First-principles data

anatase-type SnO₂, substitutional phosphorus on the oxygen site, 1 out of 20 by GGA-PBEsol -> c lattice constant 10.27 Å, ⟨d⟩ from the doped site to its 3 NNs 2.445 Å, change in average atomic volume 3.861 %
Ru₂Ni(112̄0) surface (P3̄m1, #164), 3.9-Å-thick slab by GGA-PBE (remark: doubtful: it includes the strain energy of another functional's geometry) -> surface formation energy 2.53 J m-2
ordered SnGe₀.₅Si₁.₅N₄ (Imm2, #44), substitutional boron on the silicon site (4-fold site), 1 out of 6 by PET-OMat-S (machine-learned potential) -> ΔE_sub 2.41 eV
CoCuAl₂(100) surface (Pmn2₁, #31), 4.1-Å-thick slab by GGA-PBEsol -> density of states within about 0.2 eV of the Fermi energy 0.629 states/eV per atom
beta-InSe, two-dimensional structure, 1 ML by PBE+D3(BJ) -> orientationally averaged effective hole mass (harmonic average) 4.444 m_e
rutile MgF₂, substitutional antimony on the magnesium site, -2.4% (001) epitaxial strain, dopant fraction 1/8 by GGA-PBEsol -> cell spin magnetic moment 1 μ_B, highest spin moment of any atom 0.346 μ_B
TaW3 (Fm-3m), (110) surface, 6.7 Å film by GGA-PBEsol -> surface formation energy 3.55 J m-2
Cu₂Ag₂SO (Cmm2, #35) by r2SCAN meta-GGA -> cell volume per atom 18.4 Å3/atom